We ran GGA-PBE on a PdNiGeSi(100) slab [#31] (5.0 Å slab) and found that its computed bandgap is 0.00 eV.

We ran r²SCAN on CaLaSn [P63/mmc] and found that its mean density of states in a window of roughly ±0.4 eV centred on E$_F$ is 0.656 states/eV per atom.

We ran GGA-PBEsol on the (100) surface of HfZr5Au2Ag [Fmm2] (9.2 Å film) and found that its specific surface energy is 1.86 J m⁻².

We ran r²SCAN on YSc$_5$N$_6$ [#12] (remark: doubtful: it includes the strain energy of another functional's geometry) and found that its formation enthalpy is -2.13 eV per atom.

When a neutral vacant silicon site in TiSi$_2$O$_6$ [#21] (pure-element reservoirs, 36-atom supercell) is calculated with r²SCAN (remark: doubtful: it includes the strain energy of another functional's geometry), the defect formation energy is 14.35 eV.

When a HfZrC$_2$(10-10) slab [#166] (4.8 Å slab) is calculated with GGA-PBE, the work function φ is 3.88 eV.

We ran DFT-LDA on a NiFe(10-10) slab [#166] (5.0 Å slab) and found that its mean density of states in a window of roughly ±0.2 eV centred on E$_F$ is 1.110 states/eV per atom, its degree of spin polarisation around E$_F$ is -67.88 % and its largest local magnetic moment (spin contribution) is 2.975 Bohr magnetons.

When a two-dimensional crystal of Sn$_3$SSe$_5$ [#146] (1-layer) is calculated with PBE+D3(BJ) (remark: doubtful), the electron affinity χ is 5.13 eV.